Formula & System & Functional & Remark & Quadrupole coupling C_Q of ⁷¹Ga [MHz] & Field-gradient asymmetry η \\
\hline
glassy InGaZnO$_4$ & Ga atom (bonded to 4 O; 3.70 Å from the defect) at interstitial H (charge +1; as a hydroxyl; nearest metals In at 2.4 Å, In at 2.6 Å, Ga at 2.9 Å, In at 3.0 Å and Ga at 3.1 Å) & r2SCAN & such values missed their lab check; a learned potential made the glass & -11.8 & 0.26 \\